DFT results

At the HSE06 level, an O vacancy filled by one H in amorphous InGaZnO<sub>4</sub> (mean over sites) (remark: a learned potential made the glass; not checked against measurements; leaves out levels buried in the valence band, so may be too shallow; some of its traps are shallow in r2SCAN, and may ionise in a larger cell) shows a position of the filled Kohn-Sham defect state relative to the CBM, q = -1 of -0.76 eV.

According to r²SCAN, H at an interstitial site in amorphous In-Ga-Zn oxide (In:Ga:Zn = 4:2:3 at. ratio) (mean over sites) (remark: a learned potential made the glass; not checked against measurements; leaves out levels buried in the valence band, so may be too shallow; some of its traps are shallow in r2SCAN, and may ionise in a larger cell) has a filled Kohn-Sham defect level relative to the conduction band minimum (charge -1, as a hydroxyl beside two trapped electrons) of -0.17 eV.